r2SCAN run on CsRh(SO4)2 in P-3, trigonal finished: distance to the convex hull = 0.0 meV atom⁻¹, E_coh per atom = 4.39 eV atom⁻¹, calculated density = 3.97 g/cm^3
r2SCAN+rVV10 run on La2OI3 in C2/m, monoclinic finished: enthalpy of formation = -2.32 eV atom⁻¹